Computed values

Lu$_3$P$_2$Se (P$\bar{3}$m1); anisotropic Eliashberg theory in r2SCAN; superconducting transition temperature from anisotropic Eliashberg theory with the r2SCAN functional 0.0 K
cesium rubidium sulfide (Cs$_6$RbS) (C2/c); anisotropic Eliashberg theory in r2SCAN; superconducting transition temperature from anisotropic Eliashberg theory with the r2SCAN functional 0.0 K
Ba$_2$PdCu intermetallic (R3m); anisotropic Eliashberg theory in r2SCAN; superconducting transition temperature from anisotropic Eliashberg theory with the r2SCAN functional 0.0 K
scandium zirconium nitride (ScZr$_2$N$_3$) (I4/mmm); anisotropic Eliashberg theory in r2SCAN; superconducting transition temperature from anisotropic Eliashberg theory with the r2SCAN functional 4.9 K
ZrMoN (P4/nmm); anisotropic Eliashberg theory in r2SCAN; superconducting transition temperature from anisotropic Eliashberg theory with the r2SCAN functional 1.9 K